InAlP₂ [P4̄m2, #115], -0.5% strain applied along the [110] axis
functional: DFT (PBE)
average volume per atom: 23.4 A^3/atom